DFT results

| Compound | Theory | Remark | Γ_ex per path for adatom exchange with a surface atom at 25 °C [s⁻¹] | Γ_ex per path for adatom exchange with a surface atom at 100 °C [s⁻¹] | Γ_ex per path for adatom exchange with a surface atom at 250 °C [s⁻¹] | Γ_ex per path for adatom exchange with a surface atom at 400 °C [s⁻¹] |
|---|---|---|---|---|---|---|
| Au/Al(111) (single adatom, 3% biaxial tensile strain) | transition-state theory on r2SCAN+rVV10 | not checked against measurements; the prefactor is assumed, and may be tenfold off | 93000 | 2.6e+06 | 1.2e+08 | 9.8e+08 |
| single V atom adsorbed on Cu(100) | transition-state theory on PBEsol with r2SCAN+rVV10's prefactor | the same calculation in r2SCAN+rVV10 missed its lab check on barriers; the prefactor is assumed, and may be tenfold off | 0.0041 | 4.0 | 10000 | 810000 |